{"compound": "γ-InSe", "space_group": "R3m", "system": "iron interstitial", "method": "DD-RSH-CAM", "d_min(Fe–Se), q = +2 [angstrom]": 2.71, "d_min(Fe–Se), q = +1 [angstrom]": 2.68, "d_min(Fe–Se), q = 0 [angstrom]": 2.49}